Q: What does r2SCAN+U+rVV10 shifted to the HSE06 gap give for trigonal NaTlMnBr6 (P312)?
A: The computed optical absorption onset relative to E_g is 0.38 eV, the absorption threshold for vertical transitions at α = 10 μm⁻¹ is 1.92 eV, the direct optical absorption coefficient α at λ = 589 nm is 17 per μm and the ideal solar cell efficiency η (thickness L = 0.5 μm, direct absorption) is 23.2 %.

Q: What does r2SCAN+rVV10 shifted to the HSE06 gap give for triclinic RbPdHCl6 (P-1)?
A: The computed optical absorption onset relative to E_g is 0.30 eV, the absorption threshold for vertical transitions at α = 10 μm⁻¹ is 2.54 eV, the direct optical absorption coefficient α at λ = 589 nm is 0.00 per μm and the ideal solar cell efficiency η (thickness L = 0.5 μm, direct absorption) is 13.1 %.

Task: estimate the r2SCAN+rVV10 shifted to the HSE06 gap result for monoclinic Na2NpGeTe4 (P2/m).
Answer: computed optical absorption onset relative to E_g 0.15 eV, absorption threshold for vertical transitions at α = 10 μm⁻¹ 2.11 eV, direct optical absorption coefficient α at λ = 589 nm 9.9 per μm and ideal solar cell efficiency η (thickness L = 0.5 μm, direct absorption) 21.0 %

Q: What does r2SCAN+rVV10 shifted to the HSE06 gap give for SrGa2Te4 (I4/m)?
A: The computed optical absorption onset relative to E_g is 1.21 eV, the absorption threshold for vertical transitions at α = 10 μm⁻¹ is 2.40 eV, the direct optical absorption coefficient α at λ = 589 nm is 0.25 per μm and the ideal solar cell efficiency η (thickness L = 0.5 μm, direct absorption) is 7.1 %.

Q: What does r2SCAN+rVV10 shifted to the HSE06 gap give for Cs2Pb2ICl5 (Amm2)?
A: The computed optical absorption onset relative to E_g is 0.05 eV, the absorption threshold for vertical transitions at α = 10 μm⁻¹ is 3.47 eV, the direct optical absorption coefficient α at λ = 589 nm is 0.00 per μm and the ideal solar cell efficiency η (thickness L = 0.5 μm, direct absorption) is 7.1 %.

Q: What does r2SCAN shifted to the HSE06 gap give for monoclinic KPd(SO4)2 (C2/m)?
A: The computed optical absorption onset relative to E_g is 0.52 eV, the absorption threshold for vertical transitions at α = 10 μm⁻¹ is 2.83 eV, the direct optical absorption coefficient α at λ = 589 nm is 0.00 per μm and the ideal solar cell efficiency η (thickness L = 0.5 μm, direct absorption) is 8.1 %.

Q: What does r2SCAN+rVV10 shifted to the HSE06 gap give for triclinic KUI2Br8 (P-1)?
A: The computed optical absorption onset relative to E_g is 0.04 eV, the absorption threshold for vertical transitions at α = 10 μm⁻¹ is 3.03 eV, the direct optical absorption coefficient α at λ = 589 nm is 3.0 per μm and the ideal solar cell efficiency η (thickness L = 0.5 μm, direct absorption) is 20.7 %.

Q: What does r2SCAN+rVV10 shifted to the HSE06 gap give for tetragonal Ca3BiP (P4/mbm)?
A: The computed optical absorption onset relative to E_g is 0.37 eV, the absorption threshold for vertical transitions at α = 10 μm⁻¹ is 1.80 eV, the direct optical absorption coefficient α at λ = 589 nm is 17 per μm and the ideal solar cell efficiency η (thickness L = 0.5 μm, direct absorption) is 22.7 %.

Q: What does r2SCAN+U shifted to the HSE06 gap give for monoclinic Fe2Nb2O7 (C2/m)?
A: The computed optical absorption onset relative to E_g is 0.21 eV, the absorption threshold for vertical transitions at α = 10 μm⁻¹ is 4.18 eV, the direct optical absorption coefficient α at λ = 589 nm is 0.00 per μm and the ideal solar cell efficiency η (thickness L = 0.5 μm, direct absorption) is 7.7 %.

Task: estimate the r2SCAN+U shifted to the HSE06 gap result for monoclinic Na3Y3MoO8 (C2/m).
Answer: computed optical absorption onset relative to E_g 1.82 eV, absorption threshold for vertical transitions at α = 10 μm⁻¹ 4.12 eV, direct optical absorption coefficient α at λ = 589 nm 0.062 per μm and ideal solar cell efficiency η (thickness L = 0.5 μm, direct absorption) 1.0 %

Q: What does r2SCAN+rVV10 shifted to the HSE06 gap give for PaHTe2 (R3m)?
A: The computed optical absorption onset relative to E_g is 0.35 eV, the absorption threshold for vertical transitions at α = 10 μm⁻¹ is 2.06 eV, the direct optical absorption coefficient α at λ = 589 nm is 17 per μm and the ideal solar cell efficiency η (thickness L = 0.5 μm, direct absorption) is 19.9 %.

Q: What does r2SCAN shifted to the HSE06 gap give for monoclinic KZnUN3 (P21/m)?
A: The computed optical absorption onset relative to E_g is 0.33 eV, the absorption threshold for vertical transitions at α = 10 μm⁻¹ is 3.12 eV, the direct optical absorption coefficient α at λ = 589 nm is 0.00 per μm and the ideal solar cell efficiency η (thickness L = 0.5 μm, direct absorption) is 8.6 %.